DFT results

Q: What does LDA give for SnGe (space group F-43m)?
A: The DOS within ~0.4 eV of EF is 0.068 states/eV per atom and the highest phonon frequency at q = 0 for the cell used in the calculation is 233.0 cm^-1.

Q: What does WC give for TiNi3 (space group Fmmm)?
A: The DOS within ~0.4 eV of EF is 0.976 states/eV per atom.

Q: What does HSE06 give for ordered CoSn0.25Ge1.75 (space group P-43m)?
A: The DOS within ~0.4 eV of EF is 0.420 states/eV per atom, the highest phonon frequency at q = 0 for the cell used in the calculation is 261.0 cm^-1 and the enthalpy of mixing ΔH_mix from the Fm-3m end members CoSn2 and CoGe2 is 26.62 meV per atom.

Q: What does r2SCAN give for PbSi7C2Ge6 (space group Imm2) (uniaxial [001] strain of +1.6%, laterally clamped)?
A: The DOS within ~0.4 eV of EF is 0.192 states/eV per atom, the E_strain is 1.885 meV per atom and the applied uniaxial stress (σ > 0 for tension) is 2.000 GPa.